Formula  Space group  System  Method  Result  measured
monoclinic ordered Ta0.5Nb0.5S2  No. 6  -  optB86b-vdW  formation energy per atom -1.13 eV/atom  -
orthorhombic RbCuSe2 (rubidium copper selenide)  No. 63  -  r²SCAN  calculated bandgap energy 0.80 eV  -
monoclinic BaSn2S4 (barium tin sulfide)  No. 5  -  r²SCAN  net spin moment 0.00 μ_B/atom  -
Mg2Co3O6  C2/m  -  r²SCAN  ρ 5.22 g/cm^3; signed distance to the hull of all other phases (positive above) 171 meV per atom; cohesive energy per atom 4.93 eV/atom  -
cubic Fe2Co3NiGe2 (iron cobalt nickel germanide)  No. 224  -  r²SCAN  mean atomic volume 11.7 Å³/atom  -
hexagonal intermetallic Ta2W2Co3  No. 191  -  r²SCAN  ρ 15.57 g/cm^3; signed distance to the hull of all other phases (positive above) 91 meV per atom; cohesive energy per atom 6.60 eV/atom; DOS(EF) 0.55 per eV per atom  -
hexagonal Ra2CrWO6 (radium chromium tungsten oxide)  No. 187  -  r2SCAN+U+rVV10  highest magnetic moment on any atom 2.34 Bohr magnetons; μ0M 0.00 T; energy change from FM to the most stable non-FM ordering -58 meV per magnetic atom  -
monoclinic CaLuRu2B4 (calcium lutetium ruthenium boride)  No. 11  -  r²SCAN  B p partial density of states at the Fermi level 0.161 per eV per atom of any kind  -
hexagonal intermetallic Lu2ReOs3  No. 194  NM calculation  r²SCAN  B0 237 GPa  -
PbBr2  Fm-3m  -  r2SCAN+rVV10  formation energy per atom -1.01 eV/atom  PbBr2 (PbCl2 type, Pnma): formation enthalpy -66.2 kcal/mol, or -0.957 eV/atom (298 K)
GdCoO3  Pnma  -  GGA-PBE  mean atomic volume 10.7 Å³/atom  -
monoclinic Ca3Ga2As4 (calcium gallium arsenide)  No. 15  -  r²SCAN  net spin moment 0.00 μ_B/atom  -